First-principles data

r2SCAN gives Bi3RuFe2O9 (space group P-3m1, trigonal) a mean density of states in a window of roughly ±0.4 eV centred on E_F of 0.272 states/eV per atom, an electron spin polarization in an energy window around E_F of -80.29 % and a largest atomic spin magnetic moment of 3.803 μB.
RPA@r2SCAN predicts that Cr2ZnN (space group P63/mmc, hexagonal) has a ΔH_f of -0.24 eV per atom.
PBEsol predicts that Ag2CoSiTe4 (space group I-42m, tetragonal) (+1.6% biaxial strain in the (001) plane) has a mean density of states in a window of roughly ±0.2 eV centred on E_F of 0.706 states/eV per atom, an electron spin polarization in an energy window around E_F of -27.12 %, a largest atomic spin magnetic moment of 1.432 μB, an elastic strain energy of 1.790 meV/atom and a mean in-plane stress σ_∥ (positive = tensile) of 0.646 GPa.
MACE-MPA-0 (machine-learned potential) gives MgCoIrSn (space group F-43m, cubic) (on the lattice of MgRuIrSn) a VRH shear modulus G of 45.21 GPa, a Hill-averaged Young's modulus of 119.5 GPa, a single-crystal elastic constant C11 of 141.5 GPa, a single-crystal elastic constant C12 of 96.86 GPa, a single-crystal elastic constant C44 of 72.22 GPa and a VRH Poisson's ratio of 0.322.
SevenNet-0 (machine-learned potential) gives YPd2Bi (space group P4/mmm, tetragonal) (P4/mmm order with 67% unlike pairs) a cell volume per atom of 20.8 Å³ per atom.
optPBE-vdW predicts that HfMoSi (space group P-62m, hexagonal) has a ΔH_f of -0.57 eV per atom.
r2SCAN gives PdNi5Te6Se2 (space group R3m) a mean density of states in a window of roughly ±0.4 eV centred on E_F of 0.585 states/eV per atom.
HSE06 gives K2MgCl2I2 (space group I4/mmm, tetragonal) (at 1.5 GPa) a unit cell dimension a of 4.954 Å, a lattice parameter c of 17.34 Å, a crystallographic density D_x of 3.333 g cm⁻³ and an average nearest-neighbor distance ⟨d_NN⟩ of 2.849 Å.
TM predicts that BaMg2LaFe (space group P4/mmm, tetragonal) (+2% biaxial strain in the (001) plane, other dimensions held) has a mean density of states in a window of roughly ±0.2 eV centred on E_F of 0.924 states/eV per atom, an elastic strain energy of 5.157 meV/atom and a mean in-plane stress σ_∥ (positive = tensile) of 1.432 GPa.
PBEsol gives NiPd2Fe (space group P4/mmm) (-1% biaxial strain in the (001) plane) a mean density of states in a window of roughly ±0.2 eV centred on E_F of 0.843 states/eV per atom, an electron spin polarization in an energy window around E_F of -62.50 %, a largest atomic spin magnetic moment of 3.128 μB, an E_MCA (positive: easy axis, negative: easy plane) of -0.021 meV/atom, a magnetocrystalline anisotropy energy density (positive for an easy axis) of -0.261 MJ/m³ and an orbital moment m_orb of the most strongly magnetic element of 0.069 μB.
PBEsol predicts that MgCd3Zn2S6 (space group P3m1, trigonal) has an electron effective mass of 0.16 m₀.
vdW-DF-cx predicts that Sr2SiGeH12 (space group R-3m, rhombohedral) (+2.4% biaxial strain in the (0001) plane) has a calculated minimum vertical band gap of 2.089 eV.
PBEsol gives CaAu4Pt2 (space group I4/mmm, tetragonal) a ΔH_f of -0.36 eV per atom.
MACE-MPA-0 (machine-learned potential) predicts that Mn2Co3NiAu2N (space group Fmm2, orthorhombic) has a cell volume per atom of 12.3 Å³ per atom.
SevenNet-l3i5 (machine-learned potential) predicts that scandium(III) sulfide (space group Fddd, orthorhombic) (-1.2% biaxial strain in the (001) plane) has an elastic strain energy of 2.173 meV/atom and a mean in-plane stress σ_∥ (positive = tensile) of -1.373 GPa.
SevenNet-0 (machine-learned potential) gives TlHF2 (space group P63/mmc) a VRH shear modulus G of 3.82 GPa, a Hill-averaged Young's modulus of 10.78 GPa, a single-crystal elastic constant C11 of 25.31 GPa, a single-crystal elastic constant C12 of 14.42 GPa, a single-crystal elastic constant C13 of 17.12 GPa and a single-crystal elastic constant C33 of 35.42 GPa.